DFT results

tetragonal AgGdMg2 (I4/mmm, tetragonal); DFT (r2SCAN); average DOS within approximately ±0.4 eV of the Fermi level 0.446 states/eV per atom; largest local magnetic moment (spin contribution) 7.476 μ_B
hexagonal Sb2Te, Be substituting for Sb (site 1 of 3), 1 out of 24; rVV10; substitution energy E_sub 1.4 eV
tetragonal CoRh8 (I4/mmm, tetragonal), (001) surface, 5.6 Å thick; DFT-PBEsol (remark: not the ground state); E_surf 2.8 J m-2
monoclinic SnZn6Ag6 (C2/m, monoclinic), Ga substituting for Zn (site 1 of 2), 1 out of 12; DFT (r2SCAN); substitution energy E_sub 0.0 eV
monoclinic PrSr2SbO6 (P2_1/c, monoclinic), Rb substituting for Sr, 25% Rb substitution; DFT (r2SCAN); total spin moment m_s of the cell 3 μ_B; largest local magnetic moment (spin contribution) 1.485 μ_B
PbSbO2I, (110) film, about 11 Å thick (on the ordered crystal's own axes), with Cl for the outermost I; DFT (LDA); conduction band minimum below the vacuum level 3.6 eV
rhombohedral CrIn2ScO6 (R3, rhombohedral), Sn substituting for Cr, 1 out of 4; DFT (r2SCAN) (remark: doubtful: the moment doesn't fit the electron count, so bands are partly filled on this k-mesh); total spin moment m_s of the cell 9.043 μ_B; largest local magnetic moment (spin contribution) 2.595 μ_B
hexagonal Sc6YLa (P-6m2, hexagonal); DFT-PBEsol; average DOS within approximately ±0.4 eV of the Fermi level 1.660 states/eV per atom; Voigt–Reuss–Hill shear modulus 25.69 GPa; aggregate Young's modulus Y (VRH) 65.46 GPa; second-order elastic constant C11 81.30 GPa; second-order elastic constant C12 32.46 GPa; second-order elastic constant C13 27.71 GPa
W7Ag (Cmmm), (100) surface, 7.9 Å film; HISS (remark: doubtful: it includes the strain energy of another functional's geometry); E_surf 3.9 J m-2
BaMgPdAl (R3m), (11-20) surface, 6.7 Å film; DFT-PBEsol; average DOS within approximately ±0.2 eV of the Fermi level 0.829 states/eV per atom
monoclinic CuNi3 (C2/m, monoclinic); HISS; average DOS within approximately ±0.2 eV of the Fermi level 0.227 states/eV per atom; spin polarization ratio near the Fermi energy -9.05 %; largest local magnetic moment (spin contribution) 0.928 μ_B
alpha-calcium fluoride; DFT-PBEsol; unit-cell edge length a 5.421 Å [measured: a = 5.451 Å]
ScZn3InO6 (R3m), neutral Zn vacancy (site 3 of 3), 33-atom cell; WC; total spin moment m_s of the cell 2 μ_B; largest local magnetic moment (spin contribution) 0.225 μ_B
tetragonal Zn2CuAg (I-4m2, tetragonal), neutral Cu antisite on the Ag site, 36-atom supercell, referenced to the pure elements; DFT-PBEsol; energy of formation -0.1 eV
rhombohedral Sn2AsTe (R-3m, rhombohedral); DFT (r2SCAN); average DOS within approximately ±0.4 eV of the Fermi level 0.441 states/eV per atom
hexagonal Ru2B3 (P6_3/mmc, hexagonal), Ta substituting for Ru, 1 out of 16; MACE-MPA-0 (machine-learned potential); substitution energy E_sub 0.0 eV
ZnTiN2 (Pna21), (010) surface, 16.2 Å film; DFT (LDA); conduction band minimum below the vacuum level 2.9 eV
tetragonal PbPt10GeP2 (I4/mmm, tetragonal); HSEsol; calculated band-gap energy 0.0 eV
orthorhombic Al3Ni2U (Cmmm, orthorhombic); SOGGA11 (remark: doubtful: the run may have ended in a false, metastable or unconverged electronic or spin state); average DOS within approximately ±0.4 eV of the Fermi level 1.375 states/eV per atom; largest local magnetic moment (spin contribution) 0.001 μ_B
Au3Sn4 (C2/m); SevenNet-l3i5 (machine-learned potential); average volume per atom 25 A^3/atom
tetragonal Nb4Ta3N7 (I4/mmm, tetragonal); DFT-PBEsol; formation energy from the elements -1.1 eV per atom
rhombohedral Cd4S3Te (R3m, rhombohedral), (11-20) surface, 10.6 Å thick; BLYP+D3; conduction band minimum below the vacuum level 3.7 eV
tetragonal AuCo2Hf2 (P4/mbm, tetragonal), (100) surface, 3.5 Å thick; HLE17; work function 4.3 eV
tetragonal PtHfSr (P4/nmm, tetragonal); DFT (r2SCAN); average DOS within approximately ±0.4 eV of the Fermi level 0.870 states/eV per atom